DFT results

| formula | case | method | remark | ionization potential [eV] |
|---|---|---|---|---|
| MoSeTe | sheet, +0.75% uniaxial strain in its plane, at right angles to a shortest lattice vector | DFT-PBE | doubtful | 5.51 |
| CaSn<sub>3</sub>O<sub>4</sub> | 2D sheet, same cell size and shape as PbSn<sub>3</sub>O<sub>4</sub> | HSE06@PBE | doubtful | 5.86 |